initially bare Au(111), after adsorbing 4.6 O per nm², 0.87 nm² cell by r2SCAN+rVV10 (remark: a rebuilt layer, which a real surface needn't reach; from a provisional projection) → average back-bond ICOHP to Au before surface modification (bonds that stay intact, surface Au that receives 1 added O) -0.68 eV, post-modification mean ICOHP of surviving Au-Au back bonds at surface Au bonded to 1 added O -0.64 eV